DFT results

1. cubic ZnS, +1.6% biaxial strain in (001), no Poisson relaxation: Stillinger-Weber (force field) energy relative to the unstrained cell 4.834 meV/atom, mean in-plane stress, positive in tension 2.349 GPa
2. Ba-I, uniaxial strain ∥ [111]: +2.4%, transverse dimensions constant: PET-MAD-S 1.6 (machine-learned potential) energy relative to the unstrained cell 2.058 meV/atom, uniaxial stress, positive in tension 0.434 GPa
3. diamond cubic Sn, +2.25% biaxial strain in (110), no Poisson relaxation: GFN1-xTB (tight binding) energy relative to the unstrained cell 14.22 meV/atom, mean in-plane stress, positive in tension 2.764 GPa
4. cubic Cu [Fm-3m, cubic], ε<sub>biax</sub> = +0.75% in the (001) plane: GFN1-xTB (tight binding) energy relative to the unstrained cell 0.219 meV/atom, mean in-plane stress, positive in tension 0.296 GPa
5. B2 CoAl [Pm-3m], +2.25% biaxial strain in the (111) plane: PET-MAD-S 1.6 (machine-learned potential) energy relative to the unstrained cell 13.71 meV/atom, mean in-plane stress, positive in tension 8.369 GPa
6. KTaO3 [Pm-3m], -0.75% biaxial strain in the (001) plane: PET-MAD-S 1.6 (machine-learned potential) energy relative to the unstrained cell 2.035 meV/atom, mean in-plane stress, positive in tension -3.447 GPa
7. wurtzite SiC, +3% biaxial strain in (0001), no Poisson relaxation: SevenNet-l3i5 (machine-learned potential) energy relative to the unstrained cell 30.67 meV/atom, mean in-plane stress, positive in tension 14.81 GPa
8. CrB-type CaSi, +1.6% biaxial strain in (001), no Poisson relaxation: PET-OMAD-S (machine-learned potential) energy relative to the unstrained cell 4.553 meV/atom, mean in-plane stress, positive in tension 1.882 GPa
9. antifluorite K<sub>2</sub>Te, -1% [001] uniaxial strain: PBEsol energy relative to the unstrained cell 0.377 meV/atom, uniaxial stress, positive in tension -0.188 GPa
10. hexagonal LaAuGe [P6<sub>3</sub>mc, hexagonal], ε<sub>biax</sub> = -1.5% in the (0001) plane: LDA energy relative to the unstrained cell 5.528 meV/atom, mean in-plane stress, positive in tension -2.503 GPa
11. antifluorite Rb<sub>2</sub>Se [Fm-3m, cubic], ε<sub>biax</sub> = +2.4% in the (001) plane: r2SCAN energy relative to the unstrained cell 4.170 meV/atom, mean in-plane stress, positive in tension 0.645 GPa
12. cubic BN [F-43m, cubic], +1.5% [110] uniaxial strain: GFN1-xTB (tight binding) energy relative to the unstrained cell 3.440 meV/atom, uniaxial stress, positive in tension 12.30 GPa